DFT results

crystal, symmetry, case, theory, remark, result
a bilayer of GaSe-type GaInS2 (S-In-Ga-S from the bottom) on HfSe2 sliding from AbC AccA to AbC BaaB stacking, -, "sites lettered from the bottom, anions in capitals, strained to a common lattice", r²SCAN+rVV10, not checked against measurements, lattice constant 3.728 Å; biaxial strain of the HfSe2 layer -0.54 %; biaxial strain of the GaSe-type GaInS2 (S-In-Ga-S from the bottom) layer 0.51 %; magnitude of the electrostatic potential step across a lone GaSe-type GaInS2 layer on this lattice 0.381 V; change in the electrostatic potential step (vacuum above minus below) -44.7 mV; switchable 2D polarization (half the magnitude of the change in the vertical dipole per area) 0.198 pC/m
RhSi, "Pnma, no. 62", "I interstitial, I_Si plus the kicked-out Si atom, p_I2 = 1 bar, competing compounds not considered", PBEsol on rescaled r²SCAN geometries, "not checked against measurements; the lowest interstitial has a host atom off its site, which may take a high barrier to reach; the small cell strains the interstitial, raising its energy", log10 of the solubility in I atoms per host atom (100 °C) -84.1; log10 of the solubility in I atoms per host atom (400 °C) -48.8; log10 of the solubility in I atoms per host atom (800 °C) -32.3
amorphous ternary oxide containing indium and gallium in a mole ratio of 1 to 5, -, "O atom (bonded to 1 In and 2 Ga; 3.03 Å from the defect) at an O vacancy holding one H (charge +1; as H on metal; the missing O was bonded to 1 In and 2 Ga; nearest metals Ga at 1.8 Å, In at 2.3 Å, Ga at 3.0 Å, Ga at 3.6 Å and Ga at 3.7 Å)", HSE06 on r²SCAN geometries, such values missed their lab check; a learned potential made the glass; includes a lasting rearrangement of the glass, quadrupole coupling C_Q of ¹⁷O 3.90 MHz
gas-phase fragmentation of Cr(C₆H₆) into atomic chromium and C₆H₆, -, -, B2GP-PLYP-D3(BJ)//ωB97X-D3(BJ), not checked against measurements, bond dissociation energy at 0 K 0.26 eV